Calculated properties

r2SCAN run on Zn2Pt2MgY (P-3m1) finished: hyperbolic bandwidth = 0.00 eV, avg. Im ε_inter for λ from 800 to 2500 nm = 35